First-principles data

With r²SCAN, we obtain for an O atom (bonded to 2 In and 1 Zn; 3.44 Å from the defect) at interstitial H (charge +1; as a hydroxyl; nearest metals Ga at 2.4 Å, In at 2.6 Å, In at 2.7 Å, Zn at 2.8 Å and In at 3.0 Å) in amorphous phase of In-Ga-Zn-O with 3:1:1 cation stoichiometry (remark: such values missed their lab check; a learned potential made the glass) a ¹⁷O C_Q of 5.51 MHz and a ηQ of 0.50. Calculations on gaseous Ru(PH3) (name: (phosphine)ruthenium) with binary-encounter-Bethe (BEB) theory on G0W0 levels//ωB97X-D3(BJ) (remark: not checked against measurements; a species has a lower, rearranged form) yield a maximum total ionisation cross section by electron impact of 14.3 Å² and a position of the maximum in the electron ionisation cross-section of 60 eV. Calculations on the reaction O-H* + O-TiCl3* → (O)2TiCl2* + HCl (later ligand exchange; following O-H* + TiCl4 → O-TiCl3* + HCl; the grafted Ti is bonded to two O and one OH of the surface) on amorphous Ta2O5 with 4.7 OH/nm² (surface supercell of 1.27 nm²) with r2SCAN+rVV10 (remark: may be largely strain; one patch of a glass that a learned potential made) yield a ΔE_ZPE of the reaction, with the products at infinite separation of -0.13 eV. Calculations on gas-phase dissociative electron capture by GeF(hmds) giving GeF⁻ and a neutral hmds radical (hmds: bis(trimethylsilyl)amido) with B2GP-PLYP-D3(BJ)//ωB97X-D3(BJ) (remark: not checked against measurements) yield a thermochemical threshold Eth(0 K) of 3.29 eV. With PBEsol ΔSCF on r2SCAN+rVV10 geometries, we obtain for an N atom (bonded to 2 C and Mo, and to Mo of the surface; one of 3 alike) of intact adsorbed Mo(NMe2)4 on clean (110) surface of molybdenum (coverage 0.89 × 10¹⁴ cm⁻²) (remark: not checked against measurements; partly dissociated, with a bond stretched by over 18%) a core-level N 1s binding-energy shift (relative to N bonded to 2 C and Mo in gaseous Mo(NMe2)4, after adding the adsorbate-free surface's work function) of 0.15 eV. Calculations on the 11 O atoms (those within 4 Å of the defect) at interstitial H (charge -1; as H on metal; nearest metals Zn at 1.7 Å, Zn at 1.7 Å, Zn at 2.1 Å, Zn at 2.6 Å and In at 3.1 Å) in amorphous In-Zn oxide (In:Zn = 1:5) with r²SCAN (remark: not checked against measurements; a learned potential made the glass; usually not the lowest form at this charge; without the cell's charged background, about 0.2 eV higher per unit of positive charge) yield a mean O 1s ΔBE (initial state, same atoms, defective minus defect-free) of -0.11 eV. With HSE06 ΔSCF on r2SCAN geometries, we obtain for the (Y_La + Zr_La) complex in hexagonal La2O3 in P-3m1 (charge -1, atom: Y with 6 O at 2.21 to 2.45 Å, part of the defect) (remark: such values missed their lab check, which had only other elements) an Y 3d core-level binding energy shift relative to substitutional Y on the La site in charge state 0 of -0.52 eV. Calculations on the reaction Sc(OCH3)* + F* + Si(CH3)3(OCH3)(g) → Sc(OCH3)2* + SiF(CH3)3(g) at a top Sc atom (originally bonded to 6 F) on sixfold-coordinated site on ScF3(100) (cell area 1.62 nm²) with ωB97M-V//r2SCAN+rVV10 (remark: not checked against measurements) yield a reaction energy for uptake of the ligand of 0.00 eV. Calculations on an In atom (bonded to 4 O; to 5 O without the defect; 2.31 Å from the defect) at an O vacancy (charge +2; the missing O was bonded to 2 In and 2 Zn; nearest metals Zn at 2.1 Å, In at 2.2 Å, In at 2.3 Å, Zn at 2.4 Å and Zn at 3.2 Å) in amorphous In-Ga-Zn oxide (In:Ga:Zn = 5:1:6) with r²SCAN (remark: such values missed their lab check, which had only other elements; a learned potential made the glass) yield a ¹¹⁵In nuclear quadrupole coupling constant (C_Q) of -216 MHz and a ηQ of 0.62. Calculations on the second intermediate in the aqueous cleavage of the Si-Si bond of SiH(NH2)2-SiH3 (a cluster model of silicon-rich nitride) by HF (3 further explicit waters, etchant at 1 mol/L, associative path; at this point: adduct) with ωB97M-V/SMD//B3LYP-D4 yield a WBI of the Si–Si bond to the leaving group of 0.95, an intrinsic atomic orbital partial charge on the central silicon atom of 1.16 e, an intrinsic atomic orbital (IAO) charge of the departing silicon of 0.34 e and a WBI of the newly formed Si–F bond of 0.46. With ωB97M-V/SMD//B3LYP-D4, we obtain for Si-Si scission by OH⁻(aq) (Si model cluster: SiH(SiH3)2-SiH3) (6 extra explicit H2O, [etchant] = 1 M, associative pathway) (remark: this method missed its lab check) an electronic energy ΔE of the prereaction complex referenced to the free reactants of -19.6 kJ/mol, an electronic energy of transition state 1 (silicon–oxygen bond formation) referenced to the infinitely separated reactants of -10.3 kJ/mol, an electronic energy of the first intermediate (adduct) relative to the separated reactants of -27.7 kJ/mol, an electronic energy of TS2 (Si–Si bond cleavage) relative to separated reactants of -0.6 kJ/mol, an electronic energy of the second intermediate (bond cleaved, new group on the central atom) relative to the separated reactants of -10.8 kJ/mol and a ΔE(TS3, H transfer) relative to isolated reactants of -2.1 kJ/mol. Calculations on the dissociation of adsorbed CHCHCCHCH into adsorbed CHCHCCHC and H on Rh(100) with rev-vdW-DF2 yield a length of the breaking C-H bond in the transition state of 1.59 angstrom, an absolute value of the transition-state imaginary frequency, frozen slab of 772 cm^-1, a q_ads(TS), net Bader charge of -0.64 e and a change in forward activation energy on including zero-point energy of -0.14 eV. Calculations on a Zn atom (bonded to 4 O; 3.20 Å from the defect) at interstitial H (charge -1; as H on metal; nearest metals Zn at 1.6 Å, Zn at 1.8 Å, Ga at 2.9 Å, Zn at 3.2 Å and Zn at 3.3 Å) in amorphous Ga-Zn oxide (Ga:Zn = 1:1) with LAK on r2SCAN geometries (remark: such values missed their lab check; a learned potential made the glass; usually not the lowest form at this charge) yield a ⁶⁷Zn quadrupole coupling constant (C_Q) of 18.2 MHz. Calculations on an O atom (bonded to 1 Ga and 2 Zn; 3.21 Å from the defect) at an O vacancy with one H 3.5 Å away (charge -1; as H on metal; the missing O was bonded to 2 Ga and 1 Zn; the metals nearest to the vacant site are Ga at 1.3 Å, Ga at 1.8 Å, Zn at 2.1 Å, Ga at 3.2 Å and Ga at 3.5 Å) in a-GaZnO (Ga:Zn = 2:1) with r²SCAN (remark: not checked against measurements; a learned potential made the glass; metals trap two of the electrons; without the cell's charged background, about 0.2 eV higher per unit of positive charge; with the core hole its sign may differ) yield an initial-state ΔBE(O 1s) vs. the O mean in the defect-free film of -0.48 eV and an initial-state ΔBE(O 1s) vs. the same atom without the defect of -0.05 eV. Calculations on the reaction O-H* + GaMe3 → O-GaMe2* + CH4 (first ligand exchange) on hydroxylated α-Al2O3(0001) with 5.1 terminal and 5.1 bridging OH per nm² (simulation cell of area 1.37 nm²) with r2SCAN+rVV10 (remark: this method missed its lab check on barriers) yield an activation energy Ea measured from the adsorbed state of 0.74 eV, a barrier height measured from the separated reactants of -0.25 eV and an Ea,rev (from adsorbed products) of 1.69 eV. Calculations on the recoil ejection of Br from the surface of pristine Al(111) after an uptake of 1.2 Br atoms nm⁻² (kick along the outward normal to the Br atom, which has 1 Br-Al bond to the surface and is outermost, 0.83 nm² cell at 0 K, one trajectory after a recoil of 3.66 eV, the departing fragment being the kicked atoms with any ligands that hung on them, less any that have broken away) with r2SCAN molecular dynamics yield a restoring (binding) force on the ejecting fragment at 17.5 fs of 1.62 eV/Å, a restoring (binding) force on the ejecting fragment at 38.52 fs of 1.60 eV/Å, a restoring (binding) force on the ejecting fragment at 61.86 fs of 1.68 eV/Å, a restoring (binding) force on the ejecting fragment at 94.65 fs of 2.02 eV/Å, a restoring (binding) force on the ejecting fragment at 147.63 fs of -2.68 eV/Å and a restoring (binding) force on the ejecting fragment at 178.79 fs of 1.88 eV/Å. With r2SCAN+rVV10//rev-vdW-DF2, we obtain for the reaction Ru(C2H5)Cp(CO)2* → Ru(cyclo[CCHCHCHCH])(C2H5)(CO)2* + H* on Ru(10-15) precovered with 8.9 O per nm² (A = 1.69 nm²) (remark: the same calculation in rev-vdW-DF2 missed its lab check on clean surfaces' barriers; the layer has a lower arrangement that the search missed; the layer rearranges into a higher form than its reference, and a lower one may exist; the search may have missed a lower arrangement of the layer; it binds differently on the clean surface) a change in transition-state energy from the clean surface, with both energies relative to the gas of 2.26 eV. Calculations on a surface Ga atom (bonded to 3 O, and to Cl of the adsorbate; 0.1 Å above the adsorbate-free surface's top heavy atom; Ga-O 1.82 to 1.91 Å, Ga-adsorbate Cl 2.22 Å) beside reacted HfCl4 (split into Cl3Hf (on Ga and O) and Cl (on Ga)) on bare β-Ga2O3 (010) surface (coverage 0.73 × 10¹⁴ cm⁻²) with HSE06 ΔSCF on r2SCAN+rVV10 geometries (remark: its lab check passed, but had no case like this; the surface is metastable, as it has a lower form; other products may be lower) yield a Ga 2p3/2 binding energy shift relative to the substrate peak of 0.69 eV. Calculations on NaCl-type GaN with 8.33% Be and 8.33% Si substitution on the cation sublattice (stress-free, Ga40Be4Si4N48 SQS supercell, one configuration) with r2SCAN+rVV10 yield an average QTAIM atomic charge of Ga of 1.76 e, an average QTAIM atomic charge of Si of 3.12 e, an average QTAIM atomic charge of Be of 1.73 e and an average QTAIM atomic charge of N of -1.87 e. With r2SCAN+rVV10, we obtain for a surface Si atom (bonded to 3 N, and to O of the adsorbate; 0.2 Å below the adsorbate-free surface's top heavy atom; one of 2 alike) beside reacted H2O2 (split into 2 × OH (on Si)) on bare β-Si3N4(0001) (coverage 0.67 per nm²) (remark: the surface is metastable, as it has a lower form; other products may be lower) a shortest Si–N bond of 1.71 angstrom, a Si-N bond length (max) of 1.79 angstrom and a Si–O bond length to the adsorbate of 1.60 angstrom. With PW6B95-D3(BJ)//ωB97X-D3(BJ), we obtain for the gas-phase protolysis Ru(EtCp)(dmpd) + HCOOH → Ru(HCOO)(dmpd) + EtCpH (EtCpH: 1-ethylcyclopentadiene, dmpd: 2,4-dimethylpentadienyl) (remark: the same calculation in ωB97M-V missed its lab check on transition metals' reaction enthalpies) a H(products) − H(reactants) at 298 K of 152.3 kJ/mol. Calculations on a shorted capacitor of polar (Pca21) Hf0.5Zr0.5O2 (001) on Ti-ended TiN(111) and under Nb-ended NbN(111) (8 cation planes thick, ordered alloy, rock-salt TiN and rock-salt NbN strained to fit the film, abrupt single-domain model, polarization counted from cubic fluorite) with PBEsol on r2SCAN+rVV10 geometries (remark: not checked against measurements; an electrode reconstructed) yield a [E(P↑) − E(P↓)]/A of -0.37 J m-2. With r2SCAN ΔSCF on HSE06 geometries, we obtain for a Ga atom (bonded to 4 O at 1.78 to 1.93 Å; 4.3 Å from the defect's centre; 1.1 Å into the amorphous InGaZnO4 from the interface) at C on O's site with added H (charge +5; 5.2 Å into the amorphous InGaZnO4 from the interface) in a stack of a-SiO2-coated a-InGaZnO4 (remark: atoms' shifts narrowly missed their lab check; one small model of the interface; includes a wider rearrangement of the stack; an unsure alignment; atoms move off their sites) a Ga 2p binding energy shift relative to the average inside the defect-free amorphous InGaZnO4 of 0.81 eV. Calculations on an In atom (with a share of the trapped electrons; neighbours O at 2.15, 2.24, 2.32 and 2.34 Å; nearest metal In at 3.35 Å; 1.91 Å from the defect) at an O vacancy (charge 0; the missing O was bonded to 3 In and 1 Zn; nearest metals In at 1.9 Å, Zn at 2.3 Å, In at 2.4 Å, In at 2.5 Å and Zn at 2.8 Å) in amorphous phase of In-Ga-Zn-O with 2:1:3 cation stoichiometry with HSE06 ΔSCF on r2SCAN geometries (remark: not checked against measurements; a learned potential made the glass; it may ionize in a larger cell) yield an In 3d core-level binding energy shift relative to the In average in the defect-free film of -0.91 eV. With HISS, we obtain for N on O's site near the interface of SiO2 on Si(001) (5.5 Å from interface 2 in a-SiO2, coordinated by 2 Si) (remark: one site in one model; shallow levels aren't counted) a q(EF = E_VBM), Si of 0.00 e and a q at EF = E_CBM of Si of -1 e. With r²SCAN, we obtain for vacancy-mediated Re diffusion in RuSi in Pm-3m (occupying the Ru lattice site, associated with a missing Ru atom) (remark: not checked against measurements; activation energies built on it missed their lab check) a 3D migration barrier of 4.57 eV and an E_saddle,max (solute hops) − E_min (solute–vacancy pair) of 4.57 eV. Calculations on an O atom (bonded to 3 In and 1 Ga; 3.37 Å from the defect) at interstitial H (charge -1; as a hydroxyl; nearest metals In at 2.6 Å, In at 2.6 Å, Ga at 2.7 Å, In at 2.7 Å and Ga at 3.0 Å) in amorphous phase of In-Ga-Zn-O with 3:2:1 cation stoichiometry with LAK on r2SCAN geometries (remark: such values missed their lab check; a learned potential made the glass; it may ionize in a larger cell; metals trap two of the electrons, and in HSE06 such forms are almost never as stable as charge +1) yield a ¹⁷O C_Q of -1.15 MHz. With r2SCAN+rVV10, we obtain for the etch step CF4(g) → CF3 (on 1 C) + F (on 1 C) (CF4 breaking its C-F bond) on bare diamond(100) with symmetric dimers (2×1) (in-plane cell area of 1.01 nm²) (remark: r2SCAN+rVV10's magnetism here may be an artefact) a fluorine–carbon separation in the transition state for the bond that breaks of 1.86 angstrom and a transition-state imaginary frequency ν‡ (lower limit) of 704 cm^-1. With r²SCAN, we obtain for Ti substituted for Si at the coincidence heterointerface between (110)-oriented tetragonal MoSi2 and (0001)-oriented β-Si3N4 (1 solute per 0.53 nm², 3:1 surface unit cell match, twist angle 29.9°, Si3N4 strain 3.1% and 2.8%) (remark: this method missed its lab check; an idealized interface, with no sites tried inside the Si3N4; may not be fully relaxed; the fracture surfaces are metastable) a Rice-Wang change in work of separation per solute atom, solute on the MoSi2 fracture surface (negative if embrittling) of 0.59 eV and a shift in the work of separation per unit interface area due to segregation, for cleavage leaving the solute on MoSi2 of 0.18 J m-2. Calculations on an In atom (neighbours O at 2.12, 2.15, 2.19, 2.21 and 2.38 Å; nearest metal In at 3.13 Å; 2.16 Å from the defect) at an O vacancy holding one H (charge 0; as H on metal; the missing O was bonded to 2 In and 1 Ga; nearest metals In at 1.7 Å, Ga at 2.0 Å, In at 2.2 Å, Zn at 3.8 Å and In at 3.9 Å) in amorphous phase of In-Ga-Zn-O with 2:1:1 cation stoichiometry with HSE06 on r2SCAN geometries (remark: a learned potential made the glass; it may ionize in a larger cell; this form is never the stable one in HSE06) yield an integrated s spin density within the atom's PAW sphere of 0.070 electrons, a p-projected spin density integrated over the atomic PAW sphere of 0.045 electrons and an atomic d spin population ρd within the PAW radius of 0.009 electrons. Calculations on a surface O atom (bonded to Ga and 2 In; 3.2 Å below the adsorbate-free surface's top heavy atom) beside the adsorbed product of the step O-H* + O-ZnEt* → (O)2Zn* + C2H6 (earlier: ZnEt2 binds at O-H and loses Et as C2H6) on amorphous InGaZnO4 with 6.9 OH groups/nm² (coverage 0.86 × 10¹⁴ cm⁻²) with r2SCAN+rVV10 (remark: one small patch, and a learned potential made the glass; the surface is metastable, as it has a lower form; the product may have lower forms) yield an O-Ga bond distance of 1.87 angstrom, a shortest O–In bond of 2.16 angstrom and an O-In bond length (max) of 2.36 angstrom. With RPBE//rev-vdW-DF2, we obtain for the reaction Hf(NH)Br3* + H* → Hf(NH)Br2* + HBr* on Hf/N-terminated HfN(100) (remark: close to its periodic image, so may depend on the cell's size; freeing the products takes more than this barrier; the path's real top is probably higher; probably too high; only an estimate, as no saddle converged; a reactant or product has no intact minimum) an ETS − EIS, with the reactants adsorbed separately as the initial state of 3.03 eV.